an O vacancy with added Cl near the interface of amorphous La2O3 on amorphous SiO2, 1.8 Å into the amorphous La2O3 from interface 1 | r2SCAN (remark: one site in one model; a lower electronic state wasn't relaxed; not checked against measurements) | detachment energy of chlorine as a free atom, with the charge state staying at 0 5.56 eV | E_b(Cl) at E_F = E_C of a-La2O3 (vs. free Cl atom, E_b > 0 means bound) 5.56 eV
oxygen-vacancy–chlorine complex near the interface of o-HfO2(100) grown on a-SiO2, located 0.7 Å inside the orthorhombic HfO2 layer from interface 1 | HISS (remark: one site in one model; a lower state of another sort isn't counted; not checked against measurements) | binding energy (positive if bound) relative to a free Cl atom (Fermi level at the VBM of orthorhombic HfO2) -1.75 eV | binding energy (positive if bound) relative to a free Cl atom (Fermi level at mid-gap of orthorhombic HfO2) 1.71 eV
N vacancy with added Cl near the Si3N4/Si(001) interface, d_int = 0.1 Å (in Si, from interface #1) | HSE06 (remark: one site in one model; not checked against measurements) | detachment energy of chlorine as a free atom, with the charge state staying at +1 3.36 eV | detachment energy of chlorine as a free atom, with the charge state staying at -1 2.43 eV | BE relative to gas-phase atomic Cl (E_F − E_V = 0 in Si, positive = favorable binding) 3.60 eV